DFT (PBEsol) run on trigonal Pb3SSeTe (P3m1) finished: lowest optical-branch frequency at the BZ center (negative for an imaginary mode) = 42.60 1/cm
DFT (LDA) run on orthorhombic HgCdSSe (Pmm2) finished: lowest optical-branch frequency at the BZ center (negative for an imaginary mode) = 29.30 1/cm